Bi$_{4}$Y$_{5}$Sb (space group I4/m) by r2SCAN+rVV10 => states at Fermi level with spin-orbit coupling 0.15 per eV per atom
TaNbSi2Sb2 (space group P4mm) by DFT (r2SCAN) => states at Fermi level with spin-orbit coupling 0.16 per eV per atom
Ti4Ru5Sn (space group P4/mmm) by DFT (r2SCAN) => states at Fermi level with spin-orbit coupling 0.15 per eV per atom
Ti2Ir2Sn (space group P4/mbm) by DFT (r2SCAN) => states at Fermi level with spin-orbit coupling 0.19 per eV per atom
Au$_{2}$BaGe$_{2}$ (space group I4/mmm) by DFT (r2SCAN) => states at Fermi level with spin-orbit coupling 0.49 per eV per atom
Pt$_{6}$PdMo (space group P4/mmm) by DFT (r2SCAN) => states at Fermi level with spin-orbit coupling 0.88 per eV per atom
Sb$_{2}$SeBr (space group R-3m) by r2SCAN+rVV10 => states at Fermi level with spin-orbit coupling 0.013 per eV per atom
Hf$_{4}$SiC$_{2}$Sb (space group P-6m2) by DFT (r2SCAN) => states at Fermi level with spin-orbit coupling 0.43 per eV per atom